Simulation summary

crystal; system; functional; remark; segregation energy relative to the film centre, negative if favourable [eV per Sm]
slab model of the monoclinic ZrO2 (-111) surface (P21/c, free-standing, 6 cation layers); clean surfaces, 2 Sm substituting for Zr and 1 O vacancy per 44 Å² cell, dopants in the subsurface (second) cation layer; one-shot HSE06 on r2SCAN+rVV10 orbitals and geometries; "the same calculation in r2SCAN+rVV10 missed its lab check; includes a move of the O vacancy to the surface"; -0.506